Computed values

crystal, symmetry, case, functional, surface energy γ [J/m²], lab value
pucherite (bismuth vanadate), -, "(001) facet, outermost layer O, subsurface O and BiV", r2SCAN, 0.50, -
Y₂PdGa(100) surface, "P2₁/m, No. 11", "outermost layer Pd, subsurface Y", r2SCAN, 1.30, -
LaInF₆(100) surface, "Fm3̄m, No. 225", "outermost layer F, subsurface LaInF₄", r2SCAN, 0.56, -
BaMg₂Ge₂(103) surface, "I4/mmm, No. 139", "outermost layer Mg, subsurface Ge", r2SCAN, 0.60, -
melilite-type Dy₂Be₂GeO₇(101) surface, -, "outermost layer BeO (out of BeO₂), subsurface O (out of BeO₂) and DyO", r2SCAN, 1.81, -
cubic Laves phase YFe₂(110) surface, -, "outermost layer a half layer of Fe, subsurface YFe", r2SCAN, 1.55, -
LaIrSiP, P4/nmm, "(113) surface, ending in P (out of LaP) over La (out of LaP) and Si", r2SCAN, 1.16, -
AgHgAsS3, Cc, "(010) surface, ending in S over Hg", r2SCAN, 0.23, -
Pd₅AlGe(001) surface, "P4/mmm, No. 123", "outermost layer a half layer of Ge, subsurface 2 Pd", r2SCAN, 1.70, -
CaFe₂Si₂(101) surface, "I4/mmm, No. 139", "outermost layer a half layer of Ca, subsurface Fe", r2SCAN, 1.66, -
Sr4Ga(CN2)N3, P21/c, "(010) surface, ending in half a plane of Sr over Sr", r2SCAN, 1.02, -
Sm₂Ta₂O₇Cl₂(001) surface, "C2/m, No. 12", "outermost layer O, subsurface SmO₂", r2SCAN, 1.28, -
GdCuO₂(101̄0) surface, "P6₃/mmc, No. 194", "outermost layer CuO₂, subsurface 2 Gd", r2SCAN, 0.81, -
B2 TmZn(110) surface, -, "outermost layer TmZn, subsurface TmZn", r2SCAN, 1.28, -
ZnNi₉O₁₀(101) surface, "P1̄, No. 2", "outermost layer 2 O (out of Ni₂O₂), subsurface 2 Ni (out of Ni₂O₂), Ni₂O₂ and ZnNiO₂", r2SCAN+U, 2.27, -
YRhGe, Pnma, "(001) surface, ending in Y over Ge", r2SCAN, 1.67, -
Mn(OH)Cl(101) surface, "Pnma, No. 62", "outermost layer Cl, subsurface Cl and H", r2SCAN+U+rVV10, 0.52, -
bismuth(110) surface, "C2/m, No. 12", "outermost layer Bi, subsurface Bi", r2SCAN+rVV10, 0.46, Bi (phase not stated): mean surface energy 0.501 J/m² (509 to 518 K)
B2 SmCd(110) surface, -, "outermost layer SmCd, subsurface SmCd", r2SCAN, 0.94, -
Ca3CuIrO6, C2/c, "(010) surface, ending in Ca2O2 over Ca", r2SCAN, 1.05, -
ordered Mg₀.₇₅Zn₀.₂₅O(111) surface, "P4/mmm, No. 123", "outermost layer a half layer of ZnO, subsurface MgO", r2SCAN, 1.34, -
Ba2Ag(PO4)2, C2/m, "(20-1) surface, ending in Ba over O", r2SCAN, 0.53, -
Sr₂ZrO₄(111) surface, "Pbam, No. 55", "outermost layer 2 O, subsurface SrO", r2SCAN, 0.89, -
YbCu₄Cd(100) surface, "F4̄3m, No. 216", "outermost layer a half layer of Cd, subsurface 2 Cu", r2SCAN, 1.43, -